First-principles data

When the reaction O-H* + O-ZrCl3* → (O)2ZrCl2* + HCl (later ligand exchange; following O-H* + ZrCl4 → O-ZrCl3* + HCl; the grafted Zr is bonded to one O and two OH of the surface) on hydroxylated α-Al2O3(0001) with 15.3 bridging OH/nm² (1.37 nm² surface cell) is calculated with r2SCAN+rVV10 (remark: other bonds change too), the H-Cl distance at the transition state (a bond that the reaction forms) is 1.35 Å, the Zr-O distance at the transition state (a bond that the reaction forms) is 2.02 Å, the O-H distance at the transition state (a bond that the reaction breaks) is 1.73 Å, the Zr-Cl distance at the transition state (a bond that the reaction breaks) is 2.97 Å and the lower bound on the transition state's imaginary frequency is 416 cm-1.
When the reaction O-H* + MoCl5 → O-MoCl4* + HCl on α-cristobalite SiO2(101) with 4.9 single silanols per nm² (1.63 nm² cell) is calculated with r2SCAN+rVV10, the H-Cl distance at the transition state (a bond that the reaction forms) is 1.49 Å, the Mo-O distance at the transition state (a bond that the reaction forms) is 1.85 Å, the O-H distance at the transition state (a bond that the reaction breaks) is 1.30 Å, the Mo-Cl distance at the transition state (a bond that the reaction breaks) is 2.57 Å, the lower bound on the transition state's imaginary frequency is 180 cm-1 and the zero-point correction to the transition-state energy (relative to the separated reactants) is -0.10 eV.
When the reaction O-H* + HfCl4 → O-HfCl3* + HCl (first ligand exchange) on hydroxylated rutile SnO2(110) with terminal OH at 4.7 nm⁻² and bridging OH at 4.7 nm⁻² (1.29 nm² surface cell) is calculated with r2SCAN+rVV10 (remark: sensitive to the slab's thickness), the H-Cl distance at the transition state (a bond that the reaction forms) is 1.70 Å, the Hf-O distance at the transition state (a bond that the reaction forms) is 2.04 Å, the O-H distance at the transition state (a bond that the reaction breaks) is 1.07 Å, the Hf-Cl distance at the transition state (a bond that the reaction breaks) is 3.23 Å and the lower bound on the transition state's imaginary frequency is 68 cm-1.
We ran r2SCAN+rVV10 on the reaction Si-H* + TaCl5 → Si-TaCl4* + HCl (ligand exchange on a hydrogen-ended surface) on Si(100)-(2×1), with one H on each dimer atom (1.18 nm² cell) and found that its H-Cl distance at the transition state (a bond that the reaction forms) is 1.39 Å, its Ta-Si distance at the transition state (a bond that the reaction forms) is 2.78 Å, its Si-H distance at the transition state (a bond that the reaction breaks) is 2.06 Å and its Ta-Cl distance at the transition state (a bond that the reaction breaks) is 2.80 Å.
We ran r2SCAN+rVV10 on the reaction O-H* + WCl5 → O-WCl4* + HCl on Cu2O(100) with 5.6 bridging OH per 100 Å² (model for the native oxide on copper) (1.43 nm² supercell) and found that its H-Cl distance at the transition state (a bond that the reaction forms) is 1.42 Å, its W-O distance at the transition state (a bond that the reaction forms) is 1.96 Å, its O-H distance at the transition state (a bond that the reaction breaks) is 1.43 Å, its W-Cl distance at the transition state (a bond that the reaction breaks) is 2.69 Å, its lower bound on the transition state's imaginary frequency is 546 cm-1 and its zero-point correction to the transition-state energy (relative to the separated reactants) is -0.15 eV.
We ran r2SCAN+rVV10 on the reaction O-H* + MoO2Cl2 → O-MoO2Cl* + HCl on a-Ta2O5 with an OH site density of 4.7 sites/nm² (1.27 nm² supercell) (remark: one patch of a glass that a learned potential made; other bonds change too; the slab has a lower form) and found that its H-Cl distance at the transition state (a bond that the reaction forms) is 1.46 Å, its Mo-O distance at the transition state (a bond that the reaction forms) is 1.83 Å, its O-H distance at the transition state (a bond that the reaction breaks) is 1.34 Å, its Mo-Cl distance at the transition state (a bond that the reaction breaks) is 3.61 Å and its lower bound on the transition state's imaginary frequency is 232 cm-1.
When the reaction Si-H* + MoO2Cl2 → Si-MoO2Cl* + HCl on 4H-SiC(0001), with one H on each top Si atom (0.98 nm² cell) is calculated with r2SCAN+rVV10 (remark: on the hexagonally stacked one of this polytype's two terraces), the H-Cl distance at the transition state (a bond that the reaction forms) is 1.40 Å, the Mo-Si distance at the transition state (a bond that the reaction forms) is 3.11 Å, the Si-H distance at the transition state (a bond that the reaction breaks) is 2.39 Å and the lower bound on the transition state's imaginary frequency is 186 cm-1.
We ran r2SCAN+rVV10 on the reaction O-H* + MoO2Cl2 → O-MoO2Cl* + HCl on a-TiO2 with an OH site density of 4.1 sites/nm² (1.46 nm² supercell) (remark: one patch of a glass that a learned potential made) and found that its H-Cl distance at the transition state (a bond that the reaction forms) is 1.45 Å, its Mo-O distance at the transition state (a bond that the reaction forms) is 2.04 Å, its O-H distance at the transition state (a bond that the reaction breaks) is 1.35 Å, its Mo-Cl distance at the transition state (a bond that the reaction breaks) is 3.34 Å, its lower bound on the transition state's imaginary frequency is 444 cm-1 and its zero-point correction to the transition-state energy (relative to the separated reactants) is -0.09 eV.